DFT results

Q: What does DD-PBE0 on HSE06 geometries give for a gallium substitutional on aluminum complexed with a magnesium substitutional on aluminum (Ga(Al)–Mg(Al)) in theta-Al2O3 (charge +1, spin 1, on the Al site with 4 O at a mean 1.77 Å and the Al site with 6 O at a mean 1.93 Å, about C1 symmetry, nucleus: Al with 4 O at 1.73 to 1.83 Å, 1.83 Å from the atom with the most spin)?
A: The aluminum-27 nuclear quadrupole coupling eQV_zz/h is 10.5 MHz and the integrated spin magnetization in the atom's Voronoi volume is -0.003 electrons.

Task: estimate the TASK result for vacant O site near the boundary between non-crystalline Y2O3 and non-crystalline SiO2 (4.3 Å from interface 1 in a-Y2O3, coordinated by 3 Y) (remark: one site in one model; a lower structure may be missing; the same calculation in HSE06 missed its lab check).
Answer: effective electron correlation energy, U_eff, of the defect in charge state +1 0.79 eV

Q: What does r2SCAN+rVV10 give for one He atom in amorphous-phase MgSiO3 (at one cell's bottleneck, in a ring of 3 Mg, 1 Si and 4 O atoms, centred 2.02 Å from the nearest atom of the undisturbed glass, closest contact He to O 2.15 Å, at the transition state) (remark: a learned potential made the glass)?
A: The He Bader charge is -0.04 e, the maximum host-atom displacement is 0.14 Å and the strain energy E_strain of the host glass is 0.09 eV.

Q: What does r²SCAN give for a beryllium substitutional on gallium complexed with a scandium substitutional on gallium (Be(Ga)–Sc(Ga)) in gallium nitride GaN (charge 0, Cs symmetry, local vibrational mode: the 5th highest of 5, in a phonon gap) (remark: its lab check passed, but had no case like this)?
A: The harmonic wavenumber shift Δν for ¹⁵N-for-¹⁴N substitution at one nitrogen atom 1.67 Å from the defect's beryllium is -4.4 cm⁻¹.

Task: estimate the GGA-PBEsol result for polar orthorhombic (Pca21) ZrO2 with Sr on 3.12% of the cation sites and Ta on 6.25% of the cation sites (stress-free, one quasi-random Zr29Ta2SrO64 cell, uniform polarization reversal with the polar and spacer layers swapping roles) (remark: the same calculation in r2SCAN+rVV10 missed its lab check; real films switch at far lower fields).
Answer: intrinsic coercive field from the maximum slope of the switching path, forward 10.2 MV/cm and homogeneous-switching coercive field from the path's steepest slope, backward 10.0 MV/cm

Q: What does r2SCAN+rVV10 give for bilayer CdCl2 (antiparallel, midway between AbC AcB and AbC BaC) (atomic planes listed from the bottom, A/B/C for anions and a/b/c for cations) (remark: not checked against measurements)?
A: The energy difference relative to the AbC AcB stacking configuration is 13.75 meV per unit cell and the interlayer spacing d (between the facing atomic planes) is 3.103 Å.

Q: What does r2SCAN+rVV10 give for the etch step (*N)2SiF2 + HF(g) + HF(g) → (*N)SiF3 + *NH + HF(g) (HF breaking the Si-N back bond, with a second HF as the proton's relay; once the site has reacted with 1 HF; the site also has a dative bond to *NH2) on β-Si3N4(0001) with 6.0 F and 6.0 NH per nm² (1.50 nm² cell) (remark: one edge is a state of the slab's back; other bonds change too)?
A: The highest occupied eigenvalue of the reacted slab, referenced to the vacuum level, with no gas-phase products present is -6.45 eV and the lowest unoccupied orbital energy ε_LUMO of the slab relative to E_vac (post-step, any volatile product removed) is -1.86 eV.

Q: What does TASK give for H-decorated O vacancy near the interface of amorphous HfO2 on amorphous InGaZnO4 (in the amorphous InGaZnO4, 0.8 Å away from interface 1) (remark: one site in one model; the glass itself may hold the carrier; the passivant doesn't stay bonded at the defect; includes a wider rearrangement of the stack; the same calculation in HSE06 missed its lab check)?
A: The +3/+1 trap level above the valence band edge of amorphous InGaZnO4 is 2.44 eV.

Task: estimate the r2SCAN on r2SCAN+rVV10 geometries result for the reaction Si-O + HCl → Si-Cl + H-O of one molecule with one Si-O bond in low-density amorphous SiO2 network (representative scissile bond of 1.62 Å, attacked Si center 4-fold coordinated by O, departing O 2-fold by Si with a bond angle of 129°) (remark: the same calculation in r2SCAN+rVV10 missed its lab check on reaction energies; the glass is a bond-switching model).
Answer: ΔE_rxn (vs. free molecule + empty glass, negative = favourable) 1.22 eV

Task: estimate the DD-RSH-CAM result for an erbium substitutional on lithium (Er(Li)) in ferroelectric LiNbO3 (space group R3c).
Answer: shortest Er–O separation, defect charge +2 2.18 Å, magnitude of the Er displacement from its lattice site for defect charge +2 0.27 Å, shortest Er–O separation, defect charge +1 2.16 Å and magnitude of the Er displacement from its lattice site for defect charge +1 0.24 Å

Q: What does r2SCAN on HSE06 geometries give for the tin–vacancy pair (Sn(C)–V(C)) in diamond (C) (charge -1, spin 1/2, about C2h symmetry, nucleus: C with 4 C at 1.52 to 1.56 Å, 1.52 Å from the atom with the most spin, mean of 4 alike)?
A: The integrated spin magnetization in the atom's Voronoi volume is 0.004 electrons.

Task: estimate the HSE06 ΔSCF result for an added Mg atom (bonded to 3 O at 1.95 to 2.08 Å and 1 As at 2.50 Å; at the interface) at a Ga dangling bond (backed by two As and one O) with Mg in place of the Ga (charge 0; at the interface) in a stack of Al2O3 on the Ga-terminated (001) face of GaAs (remark: atoms' shifts narrowly missed their lab check; one small model of the interface; includes a wider rearrangement of the stack; atoms move off their sites; the defect has rebonded away from its first site).
Answer: Mg 2p core-level energy below the GaAs valence band maximum, with one-point calibration to experiment 49.48 eV